Computed values

We ran r²SCAN on an O atom (bonded to 3 Ga; 3.15 Å from the defect) at an O vacancy (charge 0; the missing O was bonded to 1 Ga and 3 Zn; nearest metals Ga at 1.6 Å, Zn at 1.6 Å, Zn at 2.1 Å, Zn at 2.4 Å and Ga at 3.4 Å) in In-Ga-Zn oxide (amorphous, 1:3:6 metal atomic ratio) (remark: not checked against measurements; a learned potential made the glass; with the core hole its sign may differ) and found that its initial-state O 1s binding-energy shift (relative to its element's mean in the defect-free film) is 0.48 eV and its initial-state O 1s binding-energy shift (relative to the same atom without the defect) is -0.03 eV.